DFT results

| Formula | Symmetry | System | Functional | Remark | Result |
|---|---|---|---|---|---|
| hydroxylated α-cristobalite SiO2(101) with 4.9 single silanols per nm² | - | reaction O-Hf(C5H5)2Me* + H2O → O-Hf(C5H5)2(OH)* + CH4 (co-reactant's ligand exchange; following O-H* + HfCp2Me2 → O-Hf(C5H5)2Me* + CH4; the grafted Hf is bonded to one O of the surface), lateral cell area of 1.63 nm² | HSE06-D3(BJ)//r2SCAN+rVV10 | r2SCAN+rVV10 missed its lab check on barriers; the saddle may be that of another motion | forward reaction barrier from the adsorbed state 1.14 eV; ΔE‡ measured from the infinitely separated reactants 0.47 eV; reverse barrier height with respect to the products in their adsorbed state 2.36 eV |
| reaction Al(CH3CH(CH2)CH3)3* → Al(CH3CH(CH2)CH3)2* + CH3CH(CH2)CH3* on Al/Ni-terminated NiAl(110) precovered with 1.8 acac per nm² | - | 1.64 nm² cell, acac: acetylacetonate | harmonic transition-state theory on RPBE//rev-vdW-DF2 | may be too fast, as any rise to the separated fragments isn't counted | log₁₀ of the reaction probability per gas-surface collision at 300 °C, without blocking by the layer -25.5 |
| uncovered (110) face of molybdenum | - | surface Mo atom (bonded to 10 Mo, and to Br and Ti of the adsorbate; 0.1 Å above the adsorbate-free surface's top heavy atom; one of 2 alike) beside intact adsorbed TiBr4, coverage 0.89 × 10¹⁴ cm⁻² | r2SCAN+rVV10 | partly dissociated, with a bond stretched by over 18%; at best metastable, as a reacted form is lower | min. Mo-Mo bond distance 2.68 Å; maximum Mo–Mo bond length 3.20 Å; substrate–adsorbate bond distance d(Mo–Br) 2.74 Å; substrate–adsorbate bond distance d(Mo–Ti) 3.25 Å |
| amorphous InGaZnO4 with 6.9 OH per nm² | - | surface O atom (bonded to Ga, and to Mo of the adsorbate; 0.6 Å below the adsorbate-free surface's top heavy atom) beside the adsorbed product of the step O-MoF5* + H2O → O-MoF4(OH)* + HF (earlier: MoF6 binds at O-H and loses F as HF), coverage 0.86 per nm² | r2SCAN on r2SCAN+rVV10 geometries | one small patch, and a learned potential made the glass; the surface is metastable, as it has a lower form; the product may have lower forms; less sure, as electrons probably drifted into a level that the hole pulls down | Bader charge of O with the core hole (hole charge included) -0.66 e |
| carbon | No. 227 | (B_{C}–Ge_{C}) defect complex, charge 0, spin 1/2, about C3v symmetry, nucleus: C with 4 C at 1.53 to 1.55 Å, 2.29 Å from the atom with the most spin, mean of 3 alike | PBEsol on HSE06 geometries | - | isotropic HFCC for ¹³C 20.2 MHz; dipolar ¹³C hyperfine coupling constant T (A∥ = a_iso + 2T) 5.42 MHz; local spin population from Voronoi analysis 0.041 electrons |
| uncovered (111) face of rhodium | - | band of the symmetric Rh-Al stretch of Al bonded to two C and three Rh (mixed with the motion of the slab's own bonds; one mode per cell) at the reacting site after the step AlMe3 → AlMe2* + Me*, A_cell = 1.0 nm² | DFT-PBEsol | such values missed their lab check in r2SCAN+rVV10; the product may have lower forms | harmonic wavenumber 304 cm⁻¹ |
| a 2-atom Pd cluster on bare TaC(100) | - | lowest form found, unreacted with the surface | RPBE | the same calculation in r2SCAN+rVV10 missed its lab check | Eb/n relative to isolated adatoms (positive = attractive) 0.21 eV; energy to remove one atom from the cluster as an isolated adatom 0.41 eV; per-atom atomisation energy of the adsorbed cluster into gas-phase atoms, leaving the clean slab 2.84 eV |
| β-Si3N4(0001) with NH2 and NH coverages of 6.0 and 6.0 nm⁻² | - | one impact of a neutral 50 eV Ar atom, incident along the normal, aimed at a point 0.1 Å from the highest Si atom, on a line that passes 0.52 Å from H 0.9 Å above the top and 0.98 Å from N at the top, slab at 0 K, at the moment of the greatest force on the projectile | r2SCAN molecular dynamics | one trajectory, not a mean | F_net on the projectile 37.1 eV/Å; distance between the projectile and the nearest Si atom 1.58 Å; depth of the projectile relative to the highest host atom (positive below, negative above) 0.17 Å; kinetic energy of the projectile 10.02 eV |
| amorphous oxide with a metal composition of In:Ga:Zn = 1:1:4 | - | Zn atom (bonded to 4 O; 1.83 Å from the defect) at an O vacancy (charge +2; the missing O was bonded to 1 In and 3 Zn; nearest metals Zn at 1.8 Å, Zn at 2.0 Å, Zn at 2.2 Å, In at 2.4 Å and Ga at 3.5 Å) | LAK on r2SCAN geometries | such values missed their lab check; a learned potential made the glass | C_Q(⁶⁷Zn) 18.2 MHz |
| pristine monoclinic ZrO2(-111) | - | C atom (bonded to 3 H and N; C-N 1.47 Å; one of 9 alike) of intact adsorbed Ta(NMe2)5, coverage 0.75 × 10¹⁴ cm⁻² | HSE06 ΔSCF on r2SCAN+rVV10 geometries | not checked against measurements; partly dissociated, with a bond stretched by over 18% | core-level C 1s binding-energy shift relative to C bonded to 3 H and N in gaseous Ta(NMe2)5 -0.33 eV |
| amorphous AlOF | - | ligand transfer F* + SiCl(CH3)3 → Cl* + SiF(CH3)3, which hands Cl to a top Al atom (originally bonded to 4 F and 2 O), 1.39 nm² cell | r2SCAN+rVV10 | not checked against measurements; one site of one small amorphous model; the starting site has a lower form | energy of the most strongly bound state found relative to the separated reactants -1.56 eV; reaction energy from the most strongly bound state found to the separated products 1.49 eV |
| Mg-doped antipolar orthorhombic Pbca HfO2 with 6.25% Mg on the cation sites and 3.12% charge-compensating O vacancies on the O sites | - | epitaxially strained to the (111) plane of the polar phase at +2% biaxial strain, in its own lowest-energy orientation, single Hf30Mg2O62 SQS | r2SCAN+rVV10 | - | cell volume normalized per cation site 33.77 Å3; in-plane film stress, averaged over the two in-plane directions (tensile > 0) 7.5 GPa |
| Hf(NH3)Cl3 adsorbed on Hf/N-terminated HfN(100) | - | - | optB88-vdW//rev-vdW-DF2 | the same calculation in rev-vdW-DF2 missed its lab check | formation energy referenced to solid Hf and gas-phase HCl, NH3 and H2 -8.24 eV |
| purple plague | No. 225 | one He atom captured by the Al monovacancy, helium with 7 Al and 6 Au in its coordination shell | DFT-r2SCAN | not checked against measurements; a site further from the vacancy may bind it more | binding energy of interstitial helium to the vacancy excluding ZPE (positive for attraction) 0.03 eV; binding energy Eb between the vacancy and the He interstitial (zero-point vibrations included, positive if binding is favourable) 0.04 eV |
| reaction HI* → H* + I* on Ru(0001) precovered with 2.5 acac per nm² | - | 1.59 nm² cell, acac: acetylacetonate | RPBE//rev-vdW-DF2 | the layer rearranges into a higher form than its reference, and a lower one may exist; a lower path, on which other bonds change too, may exist; the clean surface's value is doubtful; the saddle is mainly another motion than the bond's breaking; it binds differently on the clean surface; the clean surface's cell may differ in width | coverage-induced shift of the transition-state energy from its clean-surface value, both relative to the gas phase 0.87 eV |
| Cu(hfac)2 adsorbed on Al/Cu-terminated θ-CuAl2(101) | - | hfac: hexafluoroacetylacetonate | r2SCAN+rVV10//rev-vdW-DF2 | the same calculation in rev-vdW-DF2 missed its lab check on binding energies; a bond is so stretched that an adsorbate may be little more than its pieces; some starts fell apart, so it may be short-lived | Gibbs free energy change on adsorption (harmonic) at 200 °C and 10 Pa -2.69 eV; Gibbs free energy change on adsorption (harmonic) at 300 °C and 10 Pa -2.40 eV; Gibbs free energy change on adsorption (harmonic) at 400 °C and 10 Pa -2.11 eV |